First-principles data

| crystal | symmetry | case | theory | density of states within about 0.4 eV of the Fermi level [states/eV per atom] |
|---|---|---|---|---|
| Cu2 Mg1 Pd1 Sc4 | R-3m | Au-on-Pd substitution (Au_Pd), 1 in 4 | HSE06 | 0.600 |
| Cu5 Rh4 | I4/mmm | - | AM05 | 1.115 |
| Pd1 Pt1 Ti2 | Cmmm | neutral O interstitial (O_i), 32-atom cell | LDA | 1.053 |
| Au1 Cu1 Lu2 | Pmc21 | - | vdW-DF-cx | 0.711 |